Computed values

[PBEsol] Nb8CuNi3Ga12 (R-3m), on the lattice of Nb8CuNi3Al12: density of states within about 0.4 eV of the Fermi energy = 0.490 states/eV per atom
[r2SCAN] CdPb2SnTe4 (Imma, #74), Imma ordered phase, 62% dissimilar pairs (remark: doubtful): density of states within about 0.4 eV of the Fermi energy = 0.074 states/eV per atom
[BEEF-vdW] C2NbW (Pmm2, #25), +2% uniaxial deformation along [100]: density of states within about 0.4 eV of the Fermi energy = 0.540 states/eV per atom
[PBEsol] Ga3B4N6As (R3m): density of states within about 0.4 eV of the Fermi energy = 0.046 states/eV per atom
[PBEsol] Nb15V (Cmmm, #65), shear strain of +6.75% between the [001] and [100] directions: density of states within about 0.4 eV of the Fermi energy = 1.348 states/eV per atom, tangential stress = 1.443 GPa
[MS-PBEl] S5Se3Sn2TaTi (Pm, #6): density of states within about 0.4 eV of the Fermi energy = 0.228 states/eV per atom
[PBEsol] CoNi7Pd3Pt (Pmm2, #25), lattice parameters set to Fe3CoPtNi7 values: density of states within about 0.4 eV of the Fermi energy = 1.331 states/eV per atom, spin polarisation near the Fermi level = -57.21 %, maximum site-projected spin moment = 1.803 μ_B
[r2SCAN] Co4Fe4Ge3Si (Cm, #8): density of states within about 0.4 eV of the Fermi energy = 0.601 states/eV per atom, spin polarisation near the Fermi level = -47.97 %
[PBEsol] Mg2MoS5 (Cmcm, #63), external pressure of 15 GPa: density of states within about 0.4 eV of the Fermi energy = 0.384 states/eV per atom
[AM05] Al2Co3Nb4Ni3 (Pm, #6): density of states within about 0.4 eV of the Fermi energy = 1.206 states/eV per atom
[PBEsol] Al6TaV (Cmmm, #65), -2% biaxial strain parallel to (010): density of states within about 0.4 eV of the Fermi energy = 0.237 states/eV per atom, energy relative to the unstrained structure = 13.59 meV atom⁻¹, mean biaxial stress (tension positive) = -7.461 GPa
[GAM] Sn3Si3C8 (R3m), at 3 GPa: density of states within about 0.4 eV of the Fermi energy = 0.035 states/eV per atom
[r2SCAN+rVV10] W2Re2S3Te5 (P3m1): density of states within about 0.4 eV of the Fermi energy = 0.307 states/eV per atom, spin polarisation near the Fermi level = 29.59 %, maximum site-projected spin moment = 0.782 μ_B
[SCAN] Mo2SSe7Ti2 (P3m1, #156): density of states within about 0.4 eV of the Fermi energy = 0.256 states/eV per atom
[HSE06] MnNi12Ag3 (P4/mmm) (remark: doubtful: the cells may be in different spin or electronic states, so their differences needn't come from the stated change): density of states within about 0.4 eV of the Fermi energy = 0.410 states/eV per atom, spin polarisation near the Fermi level = -51.05 %, maximum site-projected spin moment = 3.905 μ_B
[HSEsol] ordered Sn0.5625Si0.4375 (P3m1, #156), external pressure of 6 GPa: density of states within about 0.4 eV of the Fermi energy = 0.108 states/eV per atom
[rMS-RPBEl] AlFe3Ge2 (P6/mmm, #191), non-spin-polarized: density of states within about 0.4 eV of the Fermi energy = 1.527 states/eV per atom
[vdW-DF3-opt2] S2Sc4Te (Cmcm, #63), +1.5% biaxial strain parallel to (010): density of states within about 0.4 eV of the Fermi energy = 0.647 states/eV per atom
[r2SCAN] hexagonal Laves phase Cr2Ta: density of states within about 0.4 eV of the Fermi energy = 0.880 states/eV per atom
[SCAN+rVV10] PtS8Sn2Ta (P2/m, #10), -0.5% biaxial strain parallel to (001) (remark: doubtful: the average over energy may be far from the value at the Fermi level itself, and can even change the other way): density of states within about 0.4 eV of the Fermi energy = 0.236 states/eV per atom
[r2SCAN] Al4CuIr3 (P4/mmm, #123): density of states within about 0.4 eV of the Fermi energy = 0.197 states/eV per atom
[PBEsol] Sb2Se6Sn3 (P-31m, #162): density of states within about 0.4 eV of the Fermi energy = 0.181 states/eV per atom
[r2SCAN] Cd2La5Sn (I4/mcm, #140): density of states within about 0.4 eV of the Fermi energy = 1.167 states/eV per atom
[r2SCAN+SOC] C2HfSiZr3 (Cmcm, #63): density of states within about 0.4 eV of the Fermi energy = 0.431 states/eV per atom
[LDA] Cu3Ni5Sn4Zr4 (P-43m, #215): density of states within about 0.4 eV of the Fermi energy = 0.361 states/eV per atom
[PBEsol] Co2Mn5Ni5 (C2/m, #12) (remark: doubtful): density of states within about 0.4 eV of the Fermi energy = 1.139 states/eV per atom, spin polarisation near the Fermi level = 12.61 %, maximum site-projected spin moment = 2.768 μ_B
[BEEF-vdW] MnFeCo20Pt2 (Amm2): density of states within about 0.4 eV of the Fermi energy = 1.067 states/eV per atom, spin polarisation near the Fermi level = -46.67 %, maximum site-projected spin moment = 2.709 μ_B
[optPBE-vdW] BiCaF6 (R-3, #148) (remark: doubtful: the average over energy may be far from the value at the Fermi level itself, and can even change the other way): density of states within about 0.4 eV of the Fermi energy = 0.341 states/eV per atom
[LDA] Mo4GaTe4Se4 (F-43m): density of states within about 0.4 eV of the Fermi energy = 0.629 states/eV per atom
[rSCAN] Ir2RhTe8 (P-1, #2): density of states within about 0.4 eV of the Fermi energy = 0.321 states/eV per atom
[HSE06] CoPdSi2Zr (F222, #22): density of states within about 0.4 eV of the Fermi energy = 0.390 states/eV per atom
[SCAN] O10SnTaZr3 (R3m, #160): density of states within about 0.4 eV of the Fermi energy = 0.131 states/eV per atom